DFT results

When a Ga atom (bonded to 5 O; 2.97 Å from the defect) at interstitial H (charge -1; as a hydroxyl; nearest metals Ga at 2.4 Å, Ga at 2.6 Å, Zn at 2.9 Å, In at 2.9 Å and Zn at 3.0 Å) in am-InGaZnO₄ is calculated with LAK on r2SCAN geometries (remark: such values missed their lab check; a learned potential made the glass; it may ionize in a larger cell; metals trap two of the electrons, and in HSE06 such forms are almost never as stable as charge +1; includes a lasting rearrangement of the glass; the sign means little, as η is near 1), the quadrupole interaction constant C_Q of the ⁷¹Ga nucleus is 17.3 MHz.